Within r2SCAN meta-GGA, MnCo2NiN (space group P4/mmm) is found to have a nearest-neighbour bond length d(Co–N) of 1.85 Å, a nearest-neighbour bond length d(Mn–N) of 1.95 Å and a nearest-neighbour bond length d(Mn–Ni) of 2.61 Å.
Within r2SCAN meta-GGA, Ca2YHfAs4 (space group P2/m) is found to have a small-sphere absorption in water over the 400–700 nm range of 20 μm²/μm³ and a small-sphere absorption in water over the 700–1350 nm range of 8.3 μm²/μm³.
Sc2MgPd2 (space group P4/mbm) was studied in r2SCAN meta-GGA, where its unsigned quadrupole coupling constant (QCC) of Mg equals 8.38 MHz, its highest zero-field quadrupole resonance frequency of the Mg nuclei equals 2.51 MHz, its Vzz at the Pd nucleus equals 6.28 ×10²¹ V/m², its EFG asymmetry parameter η at the Pd site equals 0.18, its unsigned quadrupole coupling constant (QCC) of Pd equals 100 MHz and its highest zero-field quadrupole resonance frequency of the Pd nuclei equals 29.9 MHz.
Within r²SCAN+rVV10, C11H6Cl2FN (space group P-1) is found to have a Vzz at the N nucleus of -8.76 ×10²¹ V/m², an EFG asymmetry parameter η at the N site of 0.15, an unsigned quadrupole coupling constant (QCC) of N of 4.33 MHz, a highest zero-field quadrupole resonance frequency of the N nuclei of 3.41 MHz, a Vzz at the F nucleus of 26.5 ×10²¹ V/m² and an EFG asymmetry parameter η at the F site of 0.24.